{"compound": "Ag2Cu3", "space_group": "P4/mmm", "system": "(100) surface, 9.7 Å film", "method": "HISS", "average DOS within approximately ±0.2 eV of the Fermi level [states/eV per atom]": 0.228}
{"compound": "Sc4IrCu2Zn", "space_group": "R-3m", "system": "(10-10) surface, 6.6 Å film", "method": "HSE06 hybrid DFT", "average DOS within approximately ±0.2 eV of the Fermi level [states/eV per atom]": 0.565}
{"compound": "Cu2IrMg4", "system": "(0001) surface slab, approximately 14 Å thick, indexed in the ordered unit cell, with In on the outermost Mg sites", "method": "vdW-DF-cx", "average DOS within approximately ±0.2 eV of the Fermi level [states/eV per atom]": 0.461}
{"compound": "Y2ZrCo2", "space_group": "Immm", "system": "(100) surface, 7.5 Å film", "method": "DFT (PBEsol)", "average DOS within approximately ±0.2 eV of the Fermi level [states/eV per atom]": 1.057}
{"compound": "PdS2V (11-20) surface", "space_group": "No. 187", "system": "thickness t = 6.1 Å", "method": "r2SCAN meta-GGA", "average DOS within approximately ±0.2 eV of the Fermi level [states/eV per atom]": 0.589}
{"compound": "Mg4Rh2SnGe", "space_group": "P-6m2", "system": "(11-20) surface, 8.8 Å film", "method": "DFT (PBEsol)", "average DOS within approximately ±0.2 eV of the Fermi level [states/eV per atom]": 0.461}
{"compound": "Cu3P2Y", "space_group": "No. 164", "method": "optPBE-vdW", "average DOS within approximately ±0.2 eV of the Fermi level [states/eV per atom]": 0.079}
{"compound": "MgNi5", "system": "(010) surface slab, approx. thickness 11 Å, Pt instead of the outermost Ni", "method": "PBEsol+SOC", "average DOS within approximately ±0.2 eV of the Fermi level [states/eV per atom]": 1.165, "largest atomic spin magnetic moment [μ_B]": 0.474, "maximum magnitude of the site-projected orbital moment [μ_B]": 0.043}
{"compound": "MoRh3Zn2 (110) surface", "space_group": "No. 123", "system": "thickness t = 8.0 Å", "method": "HSE06 hybrid DFT", "average DOS within approximately ±0.2 eV of the Fermi level [states/eV per atom]": 0.417}
{"compound": "MoNbW2 (110) surface", "space_group": "No. 225", "system": "thickness t = 11.2 Å", "method": "SOGGA", "average DOS within approximately ±0.2 eV of the Fermi level [states/eV per atom]": 0.706}
{"compound": "NbPdSi (10-10) surface", "space_group": "No. 189", "system": "thickness t = 3.7 Å", "method": "HSE12s", "average DOS within approximately ±0.2 eV of the Fermi level [states/eV per atom]": 0.460}
{"compound": "ordered HfSe0.5Te1.5", "space_group": "No. 6", "system": "two-dimensional crystal, 1-layer", "method": "r2SCAN+D3(BJ)", "remark": "doubtful: the average over energy may be far from the value at the Fermi level itself, and can even change the other way", "average DOS within approximately ±0.2 eV of the Fermi level [states/eV per atom]": 0.114}